DFT results

According to DFT-PBEsol, Ba₂Bi₂O₂Te₃ in C2/m, no. 12 has a B0 of 36 GPa.
At the DFT-r2SCAN level, Zr₄Ru in I4/m, no. 87 shows a calculated VBM–CBM gap of 0.00 eV.